First-principles data

Al4SiO8 [P-1], (101) surface by r2SCAN+rVV10 (remark: perhaps lowered by a distortion) → surface energy γ 1.86 J m-2
CsCl-type MgPd, (110)-oriented surface by r²SCAN → work function 4.12 eV
columbite ferrous niobate by HSE06, on the structure from r2SCAN+U → high-frequency dielectric constant (HSE06) 5.65
Sc6TeSe2 [P2_1/c, no. 14], (10-4)-oriented surface by r²SCAN → work function 3.44 eV